Computed values

Crystal & Space group & Functional & Theoretical band gap [eV] & measured \\
\hline
PbMnPuO6 & P-31c & r²SCAN & 0.83 & - \\
Cu$_2$SeCl$_2$ & C2/c & r²SCAN & 0.00 & - \\
Ba$_3$CeNi$_2$O$_8$ & P$\bar{3}$m1 & HSE & 2.95 & - \\
Ti2OsPtSb2 & I-42d & HSE & 1.61 & - \\
Mn2O(PO4) & C2/c & HSE & 1.87 & - \\
TlRuTeO$_6$ & P312 & HSE & 1.38 & - \\
Cu3PO4 & P-3m1 & HSE & 1.97 & - \\
C$_{10}$H$_{10}$N$_2$O$_3$ & P$\bar{1}$ & HSE & 3.05 & - \\
Pd2GaTe3 & P-3m1 & HSE & 0.00 & - \\
ordered NaSn$_{0.5}$Ge$_{0.5}$P & P3m1 & r²SCAN+rVV10 & 0.77 & - \\
K$_2$YUS$_4$ & P2/m & HSE & 0.68 & - \\
C11H9F2NO3 & P21 & HSE & 5.65 & - \\
Li$_4$PbPdO$_6$ & C2 & HSE & 3.54 & - \\
LiLaBiH & P4/nmm & HSE & 0.48 & - \\
K$_2$NaAgF$_4$ & P2/m & r²SCAN & 3.04 & - \\
Sn$_6$Se$_5$S & C2/m & HSE & 0.00 & - \\
ordered HgSe$_{0.5}$S$_{0.5}$ & P3m1 & HSE & 0.00 & - \\
Zr$_3$NiGe$_2$ & Pnma & r²SCAN & 0.00 & - \\
RbLiPuCl$_5$ & C2/c & r²SCAN+rVV10 & 1.03 & - \\
ScZrFeRh & P4mm & r²SCAN & 0.00 & - \\
K2CeTa5O15 & P4/mbm & HSE & 2.74 & K2CeTa5O15 (phase not stated): optical gap = 2.3 eV \\
In$_2$SnBi$_2$ & C2/m & HSE & 0.00 & - \\
cobalt monosulfide & P6$_3$/m & HSE & 1.55 & - \\
ThNiSn & F$\bar{4}$3m & HSE & 0.56 & - \\
KZnScF$_6$ & Imma & HSE & 6.90 & - \\
Rb$_3$TeO$_3$F$_3$ & R3 & HSE & 4.67 & - \\
ZrNi3Si2 & P6/mmm & r²SCAN & 0.00 & - \\
CsUVCl6 & P312 & r²SCAN+U+rVV10 & 1.61 & - \\
K3Bi3USe8 & R-3m & HSE & 2.10 & - \\
warwickite MgScO(BO$_3$) & - & HSE & 6.42 & - \\
LaTiNbO$_6$ & Pna2$_1$ & r²SCAN & 3.37 & - \\
Nb$_2$VTe$_2$Se$_4$ & P3m1 & r²SCAN+rVV10 & 0.00 & - \\